DFT results

Q: What does r2SCAN+rVV10 give for an O atom (in CO; bonded to C; O-C 1.18 Å) of reacted Cr(CO)6 (split into C4CrO4 (on Rh) and 2 × CO (on Rh)) on bare Rh(111) (coverage 1.01 per nm²) (remark: other products may be lower)?
A: The height above the topmost non-hydrogen atom of the adsorbate-free surface is 2.6 angstrom.

Q: What does r2SCAN+rVV10 give for a Cl atom (bonded to Mo; Cl-Mo 2.28 Å) of intact adsorbed MoO2Cl2 on bare InP(110) (coverage 0.68 per nm²)?
A: The height above the topmost non-hydrogen atom of the adsorbate-free surface is 3.7 angstrom.

Task: estimate the r2SCAN+rVV10 result for an F atom (in F5W; bonded to W; F-W 1.87 Å) of the adsorbed product of the step WF6 → WF5* + F* on uncovered (111) face of palladium (θ = 0.95 nm⁻²) (remark: the product may have lower forms).
Answer: height above the topmost non-hydrogen atom of the adsorbate-free surface 4.1 angstrom

Task: estimate the r2SCAN+rVV10 result for an N atom (in C10H29N5Ta; bonded to 2 C and Ta, and to Si of the surface; N-C 1.50 to 1.51 Å, N-Ta 2.25 Å, N-surface Si 1.84 Å) of reacted Ta(NMe2)5 (split into C8H23N4Ta (on N and Si), H (on N) and C2H6N (on Si)) on adsorbate-free β-Si3N4(0001) (θ = 0.67 nm⁻²) (remark: the surface is metastable, as it has a lower form; other products may be lower).
Answer: height above the topmost non-hydrogen atom of the adsorbate-free surface 1.4 angstrom

Task: estimate the r2SCAN+rVV10 result for an O atom (in C6O5W; bonded to C; O-C 1.14 Å) of reacted W(CO)6 (split into C6O5W (on Si and Ti) and O (on Si and Ti)) on bare C54-TiSi2(001) (coverage 0.64 per nm²) (remark: the thin slab distorts; the surface is metastable, as it has a lower form; other products may be lower).
Answer: height above the topmost non-hydrogen atom of the adsorbate-free surface 3.7 angstrom

Task: estimate the r2SCAN+rVV10 result for a Cl atom (bonded to Mo; Cl-Mo 2.25 Å; one of 2 alike) of intact adsorbed MoOCl4 on Si(100)-(2×1), with one H on each dimer atom (coverage 0.85 per nm²) (remark: partly dissociated, with a bond stretched by over 18%; at best metastable, as a reacted form is lower; a bond of the surface opens).
Answer: height above the topmost non-hydrogen atom of the adsorbate-free surface 5.1 angstrom

Task: estimate the r2SCAN+rVV10 result for an O atom (bonded to C, and to Hf of the surface; O-C 1.27 Å, O-surface Hf 2.20 Å) of intact adsorbed dicobalt hexacarbonyl tert-butylacetylene on bare, unpassivated (-111) surface of the monoclinic polymorph of HfO2 (θ = 0.76 nm⁻²) (remark: at best metastable, as a reacted form is lower).
Answer: height above the topmost non-hydrogen atom of the adsorbate-free surface 1.3 angstrom

Task: estimate the r2SCAN+rVV10 result for a Cl atom (in Cl5Si2; bonded to Si; Cl-Si 2.08 Å) of reacted Si2Cl6 (split into Cl5Si2 (on Cu) and Cl (on Cu)) on uncovered (100) face of copper (θ = 0.99 nm⁻²) (remark: other products may be lower).
Answer: height above the topmost non-hydrogen atom of the adsorbate-free surface 2.6 angstrom

Q: What does r2SCAN+rVV10 give for a C atom (bonded to 3 F and C; C-F 1.34 to 1.35 Å, C-C 1.53 Å) of intact adsorbed hexafluoroacetylacetone (enol) on bare GaAs (110) substrate (θ = 0.74 nm⁻²)?
A: The height above the topmost non-hydrogen atom of the adsorbate-free surface is 3.6 angstrom.

Task: estimate the r2SCAN+rVV10 result for a Cl atom (bonded to W, and to Ir of the surface; Cl-W 2.55 Å, Cl-surface Ir 2.40 Å; one of 2 alike) of intact adsorbed WCl5 on uncovered (111) face of iridium (θ = 0.98 nm⁻²).
Answer: height above the topmost non-hydrogen atom of the adsorbate-free surface 2.4 angstrom

Q: What does r2SCAN+rVV10 give for a Cl atom (bonded to Si; Cl-Si 2.04 Å; one of 2 alike) of intact adsorbed Si2Cl6 on bare, unpassivated (-111) surface of the monoclinic polymorph of ZrO2 (θ = 0.75 nm⁻²) (remark: at best metastable, as a reacted form is lower)?
A: The height above the topmost non-hydrogen atom of the adsorbate-free surface is 4.0 angstrom.